[DFT (PBEsol)] ordered Hf₀.₅Ti₀.₅Si₂ (F222, orthorhombic): electronic DOS in a window of about ±0.4 eV centered on the Fermi energy = 0.348 states/eV per atom
[DFT (PBEsol)] GaCo₂Fe(110) surface (Fm-3m, cubic), 8.0 Å slab: electronic DOS in a window of about ±0.2 eV centered on the Fermi energy = 0.764 states/eV per atom, largest local spin magnetic moment μ_spin = 2.792 Bohr magnetons